Computed values

Al<sub>La</sub>[0] in orthorhombic LaIr<sub>2</sub>Al<sub>3</sub> [Cmcm, No. 63] (24-atom cell, from the pure elements) was studied in PET-OMat-S (machine-learned potential), where its defect formation enthalpy ΔH<sub>f</sub> equals 2.14 eV.